DFT results

Compound  Space group  System  Method  Result
monoclinic Sn2Pt2S5Se3  Pm  substitutional Sb on the S site (SbS) (site 2 of 5), 1/10 substitution  r2SCAN+D3(BJ)-ATM  substitution energy 1.72 eV
triclinic Pb7STe6  P-1  -  PBEsol  calculated largest E_g near the Fermi energy 0.505 eV; calculated energy separation between the highest filled and lowest empty states 0.505 eV